Compound  Symmetry  Functional  N(E_F) [per eV per atom]
tetragonal Zr3Ru2Ag  #123  r2SCAN meta-GGA  0.57
rhombohedral SrCaNiZn  #160  r²SCAN+rVV10  0.59